First-principles data

In (I4/mmm), r2SCAN structure / DFT-HSE06 / ballistic conductance per area (across the (001) plane) 1.08 ×10¹⁵ S/m² / ballistic conductance per area (across the (100) plane) 0.975 ×10¹⁵ S/m² / ballistic conductance per area (across the (110) plane) 1.04 ×10¹⁵ S/m² / ballistic conductance per area (across the (101) plane) 1.02 ×10¹⁵ S/m² / ballistic conductance per area (across the (111) plane) 1.03 ×10¹⁵ S/m²
α-cristobalite SiO2(101) with 4.9 NH2 per nm², band of the symmetric N-H stretch of NH2 bonded to Hf and Si (one mode per cell) at the reacting site after the step N-H* + HfCl4 → N-HfCl3* + HCl, 1.6 nm² cell / HSE06-D3(BJ) (remark: not checked against measurements; one of several forms of this termination; the product may have lower forms) / infrared intensity (per cell, field normal to the surface) 2.0 km/mol
the reaction CH2C(OH)CHCO* → CH2C(O)CHCO* + H* on Ni(111) / harmonic transition-state theory on rev-vdW-DF2 (remark: this method missed its lab check on barriers) / log10 of the forward rate constant in s⁻¹ (200 °C) 7.0 / log10 of the forward rate constant in s⁻¹ (300 °C) 8.0 / log10 of the forward rate constant in s⁻¹ (400 °C) 8.7 / log10 of the backward rate constant in s⁻¹ (300 °C, per site at unit coverages) 4.8 / log10 of the reaction probability per collision from the gas (300 °C) 0.0
adsorbate-free Ru(0001), reaction O2 → O* + O* (dissociative adsorption), 1.01 nm² cell / RPBE//r²SCAN+rVV10 (remark: not checked against measurements) / adsorption energy before reaction (negative if bound) -1.51 eV / reaction energy (from the separated reactants to the product) -4.30 eV / reaction energy (from the separated reactants to the product, at the best site found) -4.78 eV
lutetium-doped wurtzite GaN (8.33% of cation sites), (0001) film at -3% biaxial strain, one quasi-random Ga44Lu4N48 cell, lowest unconstrained path found for polarization reversal in 48 formula units / HSE06 on r²SCAN+rVV10 geometries (remark: not checked against measurements) / switching barrier 105.7 meV per formula unit
H2 adsorbed on Mo(110) precovered with 2.7 CH2CHCH2 per nm², 1.12 nm² cell / rev-vdW-DF2 (remark: this method missed its lab check on clean surfaces) / adsorption energy (negative if bound) -0.40 eV
cubic boron nitride (No. 216), Si interstitial (Si(i)) / r²SCAN with HSE06 band edges (remark: a lower state may be missing; the guest may have taken a host atom's site; an unsure finite-size correction; the host's gap may be too narrow) / transition level above valence band (+4/+2) 1.00 eV / transition level below conduction band (+4/+2) 4.79 eV / transition level above valence band (+2/0) 2.98 eV / transition level below conduction band (+2/0) 2.81 eV
MoF + Cl⁺ + 2e⁻ channel in the electron ionization of gas-phase MoFCl / PBE0-D3(BJ)//ωB97X-D3(BJ) (remark: not checked against measurements) / thermochemical threshold energy at 0 K 17.01 eV